{"formula": "reaction Mo(N(CH3)2)4* + O* → Mo(CH3NCH2)(N(CH3)2)3* + OH* on Mo(110) precovered with 9.1 O per nm²", "case": "1.75 nm² of surface per periodic cell", "xc": "r2SCAN+rVV10//rev-vdW-DF2", "remark": "the same calculation in rev-vdW-DF2 missed its lab check on clean surfaces' barriers; the clean surface's cell may differ in width", "change in apparent activation energy relative to the clean surface, both measured from the gas phase [eV]": 0.98}
{"formula": "carbon adatom on Si-terminated IrSi(011) (axes chosen so that b < a < c)", "xc": "rev-vdW-DF2", "remark": "this method missed its lab check", "formation energy ΔEf with respect to gaseous CH4 and H2 [eV]": 2.89}
{"formula": "gas-phase reaction Ag(NEtMe) → AgH + MeN=CHMe", "xc": "r2SCAN-D4//PBE0-D3(BJ)", "remark": "not checked against measurements", "Δ‡H at 298 K (one step) [kJ mol⁻¹]": 144.6}
{"formula": "SiMe3Cl adsorbed on Si(100)-(2×1), with one F on each dimer atom", "case": "coverage 0.85 per nm², intact", "xc": "r2SCAN+rVV10", "closest-contact distance between adsorbate Cl and surface Si atoms not bonded to each other [Å]": 3.29, "largest Δd(Si-Cl) on adsorption [Å]": 0.047}
{"formula": "elementary step CHCO* + * → CCO* + H* on Cu(111)", "xc": "RPBE//rev-vdW-DF2", "remark": "not checked against measurements", "reaction energy with each species adsorbed separately [eV]": 0.02}
{"formula": "wurtzite AlN co-doped with Zn (6.25% of cation sites) and W (2.08% of cation sites)", "case": "zero pressure, one Al44Zn3WN48 SQS, single-domain state", "xc": "r²SCAN", "remark": "not checked against measurements", "33 component of the piezoelectric stress tensor e [C/m²]": 1.48, "31 component of the piezoelectric stress tensor e [C/m²]": -0.57, "15 component of the piezoelectric stress tensor e [C/m²]": -0.28, "effective piezoelectric stress coefficient e31,f of a clamped film [C/m²]": -1.02}
{"formula": "a-HfO2 slab with 6.7 surface OH per nm²", "case": "butanethiol adsorbed, cell footprint 1.19 nm², gas pressure set to 10 Pa", "xc": "transition-state theory on HSE06-D3(BJ)//r2SCAN+rVV10", "remark": "not checked against measurements; one patch of a glass that a learned potential made", "log10 of the fractional coverage of physisorbed or chemisorbed intact molecules in equilibrium with the gas at 250 °C, not counting reactions": -2.4}
{"formula": "bare RuAl(110)", "case": "surface Ru atom (bonded to H, 6 Al and 4 Ru, and to S of the adsorbate; 0.2 Å above the adsorbate-free surface's top heavy atom) beside reacted EtSH (split into C2H5S (on Ru) and H (on Ru)), coverage 1.00 per nm²", "xc": "PBEsol ΔSCF on r2SCAN+rVV10 geometries", "remark": "its lab check passed, but had no case like this; its calibration, in a metal, may not carry over; other products may be lower", "Ru 3d5/2 core-level binding energy relative to EF (calibrated against one experimental peak) [eV]": 279.09}
{"formula": "cubic GaAs (gallium(III) arsenide)", "sg": "F-43m, cubic", "case": "He occupying an interstitial site at an APB on the (110) plane, after an in-plane translation from the ideal structure, charge state 0, relative to its most stable bulk site", "xc": "PBEsol on rescaled r2SCAN geometries (VASP)", "remark": "not checked against measurements", "E_site at d = 1.0 Å from the fault center (neighbors: 3 Ga, 1 As) [eV]": 0.006, "E_site at d = 3.0 Å from the fault center (next to 4 Ga) [eV]": -0.016}
{"formula": "O-vacancy defect with NH added, near the a-HfO2/a-InGaZn4O7 heterointerface", "case": "0.2 Å into the a-HfO2 from interface 1", "xc": "r²SCAN", "remark": "one site in one model; the defect moves or rebonds away from this site; a lower structure may be missing; the passivant doesn't stay bonded at the defect; includes a wider rearrangement of the stack; not checked against measurements", "passivation reaction energy, atom exchange with N2 and H2 molecules, negative for an exothermic reaction, with the Fermi level at mid-gap of amorphous InGaZn4O7 [eV]": 1.89, "passivation reaction energy using NH3 as the source and giving off H2 (negative for exothermic), with EF at mid-gap of amorphous InGaZn4O7 [eV]": 2.88}
{"formula": "model SiOCH: methylated a-SiO2, 2.8 Si-CH3 nm⁻², 1.4 OH nm⁻²", "case": "reaction O-H* + Ru(EtCp)2 → O-Ru(EtCp)* + EtCpH (Ru(EtCp)2 = bis(ethylcyclopentadienyl)ruthenium) at a full inhibitor layer of 1,3-dimethylimidazol-2-ylidene (bound by IMe + H* → C5H9N2*; 0.7 per nm²), cell footprint 1.45 nm²", "xc": "r2SCAN+rVV10", "remark": "one patch of a glass that a learned potential made; the slab may have a lower form", "TS bond length of the reacting H–C pair [Å]": 1.34, "TS bond length of the reacting Ru–O pair [Å]": 2.21, "TS bond length of the reacting O–H pair [Å]": 1.27, "minimum reacting Ru-C separation at the transition state among 5 [Å]": 2.17, "rTS(Ru–C), longest of 5 reacting contacts [Å]": 2.88}
{"formula": "gas-phase dissociation Fe(CO)3(NMe3) → Fe(CO)2(NMe3) + CO", "xc": "r2SCAN-D4//ωB97X-D3(BJ)", "remark": "not checked against measurements", "dissociation energy at 0 K [eV]": 1.86}
{"formula": "peroxide center from intrinsic hole trapping (q = +2) in amorphous indium-gallium-zinc oxide with a metal atom ratio of 10:1:1", "case": "within a few Å of a VBM O site, initial bond lengths: O–Zn 1.91 Å, O–In 2.09 and 2.11 Å", "xc": "HSE", "remark": "a learned potential made the glass; not checked against measurements, and a related check on crystals missed; a single hole may be bound too weakly; one site in one model; a lower form of another sort isn't counted", "defect correlation energy U_eff [eV]": -0.81}
{"formula": "gaseous Mo(iPr)Cl5", "case": "name: pentachloro(isopropyl)molybdenum", "xc": "binary-encounter-Bethe (BEB) theory on Hartree-Fock orbitals with an ωB97M-V threshold", "remark": "not checked against measurements; Hartree-Fock's electronic state may differ from DFT's", "total cross section for ionization by electron impact at 70 eV [Å²]": 26.8, "total cross section for ionization by electron impact at 100 eV [Å²]": 26.0, "total cross section for ionization by electron impact at 200 eV [Å²]": 20.5, "total cross section for ionization by electron impact at 500 eV [Å²]": 11.9, "total cross section for ionization by electron impact at 1000 eV [Å²]": 7.19}
{"formula": "non-crystalline Al2O3", "case": "reaction Al-O + H2S → Al-SH + H-O of one molecule with one Al-O bond, at one 1.88 Å bond selected for low transition-state and product energies, attacked Al coordinated by 5 O, leaving O by 3 Al, Al–O–Al angles of 94° and 131° to the breaking bond", "xc": "r2SCAN on r2SCAN+rVV10 geometries", "remark": "the same calculation in r2SCAN+rVV10 missed its lab check on reaction energies; a learned potential made the glass; other bonds change too; the search is unsure in glasses with a metal; the attacked bond doesn't fully break", "ΔrE relative to the infinitely separated molecule and glass, negative if exoergic [eV]": 0.51}
{"formula": "Nb grain boundary (bcc, Σ17, symmetric tilt, plane (334), axis [1-10])", "xc": "r²SCAN", "radius of the largest interstitial hole, to the nearest nucleus [Å]": 2.11}
{"formula": "bond scission in a free Co(SiH3)(CO)2 molecule to form Co(SiH3)(CO) and CO", "xc": "CCSD(T)//ωB97X-D3(BJ)", "remark": "not checked against measurements; a ground state's spin is unsure", "dissociation energy at 0 K [eV]": 0.98}
{"formula": "gaseous MoCl5(NHMe2)", "case": "name: pentachloro(dimethylamine)molybdenum", "xc": "ωB97M-V//ωB97X-D3(BJ)", "Mo 4d character of the orbital vacated on vertical ionization [%]": 61, "Cl 3p character of the orbital vacated on vertical ionization [%]": 36, "hole-orbital RMS radius (vertical ionisation) [Å]": 1.7}
{"formula": "V-doped monoclinic HfO2 (P21/c) with 12.5% of cation sites doped and charge-compensating cation vacancies on 3.12% of cation sites", "case": "σ = 0, single SQS configuration, Hf27V4O64", "xc": "r²SCAN", "remark": "not checked against measurements", "calculated Eg (counting any defect levels) [eV]": 2.4}
{"formula": "ZrO2(-111) (monoclinic, hydroxylated, bridging OH at 4.5 nm⁻²)", "case": "surface O atom (bonded to 3 Zr, and to Hf of the adsorbate; 1.2 Å below the adsorbate-free surface's top heavy atom) beside the adsorbed product of the step O-HfCl3* + H2O → O-HfCl2(OH)* + HCl (earlier: HfCl4 binds at O-H and loses Cl as HCl), surface concentration Γ = 0.75 nm⁻²", "xc": "r2SCAN on r2SCAN+rVV10 geometries", "remark": "the product may have lower forms", "atoms-in-molecules (AIM) charge on O in the ground state [e]": -1.34, "final-state Bader charge of O, including the core-hole charge [e]": -0.83}
{"formula": "isolated neutral Li–Nb atom pair", "case": "lowest-lying state found, unrestricted orbitals", "xc": "scalar-relativistic ωB97M-V", "remark": "unlike r2SCAN's", "difference between the numbers of majority- and minority-spin electrons at 0.1 Å": 2, "difference between the numbers of majority- and minority-spin electrons at 0.125 Å": 2, "difference between the numbers of majority- and minority-spin electrons at 0.15 Å": 2, "difference between the numbers of majority- and minority-spin electrons at 0.2 Å": 2, "difference between the numbers of majority- and minority-spin electrons at 0.25 Å": 2, "difference between the numbers of majority- and minority-spin electrons at 0.45 Å": 0.00}
{"formula": "CH3CCH2 adsorbed on Ni/Si-terminated NiSi(111) precovered with 13.0 Si per nm²", "case": "1.16 nm² cell", "xc": "RPBE//rev-vdW-DF2", "remark": "the same calculation in rev-vdW-DF2 missed its lab check on clean surfaces", "formation energy ΔEf with respect to gaseous CH4 and H2 [eV]": 2.67, "adsorption energy difference from the bare surface (positive if weaker) [eV]": 0.30}
{"formula": "outdiffusion of atomic hydrogen at the aluminum/iridium-terminated IrAl(110) surface", "case": "most weakly bound atom of a 9.8 atoms/nm² H adlayer (5 per cell), the rest remaining adsorbed, from its most stable site at a depth of 2.15–4.3 Å to its most stable subsurface site within 2.15 Å of the surface", "xc": "rev-vdW-DF2", "remark": "not checked against measurements", "energy barrier for the entire pathway, neglecting zero-point vibrational energy [eV]": 0.26, "zero-point energy correction to the barrier [eV]": -0.03, "prefactor of the rate constant at 300 °C [s⁻¹]": 9.5e+12}
{"formula": "vapor-phase oxidative addition (OA) step RhCl(CO) + HCl → RhHCl2(CO)", "xc": "ωB97X-D3(BJ)", "chlorine–hydrogen distance across the broken bond in the product [Å]": 2.76, "Cl–H Mayer bond order in the product (broken bond)": 0.00, "Rh-Cl distance in the product (new bond) [Å]": 2.25, "product Mayer bond order for the newly created Rh–Cl bond": 0.93, "Rh-H distance in the product (new bond) [Å]": 1.49, "product Mayer bond order for the newly created Rh–H bond": 0.90}
{"formula": "gas-phase DEA reaction GaClI2 + e⁻ → GaI2⁻ + Cl", "xc": "PBE0-D3(BJ)//ωB97X-D3(BJ)", "remark": "not checked against measurements", "thermodynamic energy threshold E_thr at 0 K [eV]": 0.83}
{"formula": "gaseous AlF(OH)", "case": "name: fluoro(hydroxo)aluminium", "xc": "ωB97M-V//ωB97X-D3(BJ)", "change in cation energy upon geometry optimization from the neutral structure [eV]": -0.90, "negative-ion energy change on relaxing from the neutral's geometry [eV]": -0.25}
{"formula": "clean (100) surface of TiN", "case": "reaction [C2H6N]* + Ru(dmbd)(CO)3 → [C2H6N]Ru(dmbd)(CO)2* + CO (Ru(dmbd)(CO)3 = tricarbonyl(2,3-dimethylbutadiene)ruthenium) at a full inhibitor layer of bis(dimethylamino)dimethylsilane (bound by SiMe2(NMe2)2 → SiC4H12N* + C2H6N*; 1.1 per nm²), less one molecule per cell,, cell footprint 1.78 nm², gas pressure set to 10 Pa", "xc": "transition-state theory on r2SCAN+rVV10", "remark": "not checked against measurements; with estimated vibrations", "Ea for desorption of the gaseous product (Arrhenius, 250 °C) [eV]": 0.32, "log10(A_des / s⁻¹) for the gaseous product at 250 °C": 15.7, "decadic logarithm of the rate constant for release of the gaseous product from the surface in s⁻¹ at 250 °C": 12.6}
{"formula": "anatase TiO2 with 2 Al for Ti and 1 O vacancy in 8 formula units", "case": "lowest arrangement found, (001) film at 0% biaxial strain, space group P-1, the ideal anatase cell's axes a ≤ b", "xc": "PBEsol on r2SCAN+rVV10 geometries", "remark": "this method missed its lab check; the anatase cell is partly reconstructed", "aa component of the electronic dielectric tensor": 5.53, "relative permittivity at optical frequencies for E ∥ b": 5.55, "high-frequency dielectric constant along c": 5.57}
{"formula": "amorphous phase of In-Ga-Zn-O with 1:3:2 cation stoichiometry", "case": "Zn atom (neighbours O at 1.91, 1.94, 1.97 and 2.07 Å; nearest metal Zn at 2.81 Å; 4.31 Å from the defect) at an O vacancy (charge +1; the missing O was bonded to 2 Ga and 1 Zn; nearest metals Ga at 1.7 Å, Zn at 2.9 Å, Ga at 3.0 Å, Ga at 3.1 Å and Ga at 3.3 Å)", "xc": "HSE06 on r2SCAN geometries", "remark": "a learned potential made the glass; this form is never the stable one in HSE06", "s-orbital spin population in the atom's PAW sphere [electrons]": 0.002, "on-site p spin magnetisation within the PAW radius [electrons]": 0.002, "d component of the site-projected spin magnetisation (PAW sphere) [electrons]": 0.001}
{"formula": "Rh atom inserted into amorphous SiO2", "case": "energetically preferred site of each cell, arithmetic mean over cells", "xc": "PBEsol on r2SCAN geometries", "remark": "not checked against measurements; a learned potential made the glass", "charge-state transition level (+2/+1) referenced to the VBM [eV]": 1.04, "charge-state transition level (+1/0) referenced to the VBM [eV]": 2.37, "charge-state transition level (0/-1) referenced to the VBM [eV]": 3.68}
{"formula": "CH2NC* → CH2* + CN* on Al/Co-terminated CoAl(110)", "xc": "harmonic transition-state theory on r2SCAN+rVV10//rev-vdW-DF2", "remark": "the same calculation in rev-vdW-DF2 missed its lab check on barriers; the energy of spin polarization is rev-vdW-DF2's; the program warned about an electronic state; the barrier may be far too high, as the path may not begin at the reactant's lowest pose; the slab's lower magnetic state isn't used", "log10(kf/s⁻¹) at 200 °C": 6.8, "log10(kf/s⁻¹) at 300 °C": 7.8, "log10(kf/s⁻¹) at 400 °C": 8.5, "log10 of the site-normalized backward rate constant in s⁻¹ at unit coverages, 300 °C": 0.2}
{"formula": "bond-breaking attack of water aided by F⁻ on the Si–Si bond of the Si model cluster Si(SiH3)F2-SiH3 in aqueous solution", "case": "plus 3 explicit H2O, etchant conc. 1 M, proceeding associatively", "xc": "r2SCAN-D4/SMD//B3LYP-D4", "remark": "this method missed its lab check; in ωB97M-V/SMD it lies below a neighboring minimum, so is no barrier from that side", "TS3 free energy referenced to the free reactants (H transfer, 25 °C) [kJ mol⁻¹]": 29.3}